First-principles data

formula, space group, system, functional, remark, density of states within about 0.2 eV of the Fermi level [states/eV per atom]
Li2Al, Cmcm, on the lattice of Ti2Al, WC, "doubtful: a control may not isolate what it is meant to, or may not be quite as described", 0.352